Calculated properties

Calculations on beryllium telluride (BeTe) in F4̄3m with r2SCAN yield a bulk modulus K of 59 GPa. As measured, BeTe (F-43m) has a bulk modulus of 66.8 GPa.
Calculations on Al₃Hf₃C in Fd3̄m with r2SCAN yield a bulk modulus K of 144 GPa.